Computed values

- bare TiN(100) surface, reaction SiMe(NMe2)3 → C7H20N3Si* + H* (by C-H scission, on the surface's metal atoms; SiMe(NMe2)3 = tris(dimethylamino)(methyl)silane), supercell area of 1.16 nm²: r2SCAN+rVV10 Bader partial charge on the reacting Ti atom in the transition-state structure 1.82 e, Bader partial charge on the reacting C atom in the transition-state structure 0.07 e, Bader partial charge on the reacting H atom in the transition-state structure -0.23 e